Computed values

Si dangling bond backed by C_2O in the interface region of SiO2 on the 3C-SiC(001) substrate, 0.8 Å into the 3C-SiC from interface 1 / DFT-HSE06 (remark: one site in one model; shallow levels aren't counted) / stable charge with the Fermi level at the VBM of 3C-SiC 1 e / stable charge with the Fermi level at the CBM of 3C-SiC 0.00 e